InGaZnO₄ in the amorphous state, O atom (bonded to 1 In and 2 Ga; to 1 In, 2 Ga and 1 Zn without the defect; 2.83 Å from the defect) at an O vacancy (charge 0; the missing O was bonded to 1 In, 1 Ga and 1 Zn; nearest metals Zn at 1.6 Å, Ga at 1.9 Å, In at 1.9 Å, Ga at 2.6 Å and Ga at 3.0 Å)
functional: DFT (r2SCAN)
remark: such values missed their lab check; a learned potential made the glass
nuclear quadrupole coupling constant C_Q of ¹⁷O: 4.48 MHz
asymmetry parameter η of the electric field gradient tensor: 0.59